Cu2InGaTe4 (space group I-42m) was studied in DFT (r2SCAN), where its magnetic moment equals 0.0 μB/atom.

Within r²SCAN+rVV10, the (210) surface of cerussite (PbCO3) (space group Pnma) is found to have a specific surface energy of 0.4 J/m².

The (001) surface of Ag2HgSnTe4 (space group I-4) was studied in r²SCAN+rVV10, where its specific surface energy equals 0.3 J/m².

Within DFT (r2SCAN), V₃P (space group P4₂/n, #86) is found to have a V/N of 13 Å³ per atom.

ScBC (space group Cmcm, #63) was studied in anisotropic Eliashberg theory in r²SCAN, where its r2SCAN superconducting critical temperature from the anisotropic Eliashberg equations equals 0.0 K.

Within r²SCAN+rVV10, AuAsS (space group P2₁, #4) is found to have a V/N of 22 Å³ per atom.

The (111) surface of HgAuSeF (space group Pmma) was studied in DFT (r2SCAN) (remark: perhaps lowered by a distortion), where its specific surface energy equals 0.1 J/m².

CdCu₂SiTe₂Se₂ (space group Fmm2, #42) (temperature: 300, mass of: Cd, mass: 200.6) was studied in Boltzmann equation in r²SCAN+rVV10, with Cd's mass set to 200.6, where its directionally averaged κL at 300 K from the r2SCAN phonon BTE with one element's mass altered equals 2.66 W/(m K), its phonon thermal conductivity κph in the highest-κ direction at 300 K, from the Boltzmann equation with r2SCAN and a modified mass for one element equals 2.89 W/(m K), its lattice thermal conductivity along the least conductive direction at 300 K (BTE, r2SCAN, one element's atomic mass modified) equals 2.24 W/(m K), its lattice thermal conductivity anisotropy κ_max/κ_min at 300 K with one element's mass changed (BTE, r2SCAN) equals 1.29, its κ_lat (avg., isotopically pure, 300 K, r2SCAN-BTE, mass of one element modified) equals 2.68 W/(m K) and its r²SCAN BTE mode-averaged phonon linewidth normalized by frequency at 300 K with mass substitution on one element equals 2.90 %.